Crystal, Symmetry, Method, Volume [Å³ per atom]
BaSrSn2Te4, P2/m, rev-vdW-DF2, 36.4
tetragonal Ba₂SrInO, "P4/mmm, No. 123", MACE-MPA-0 (machine-learned potential), 32.3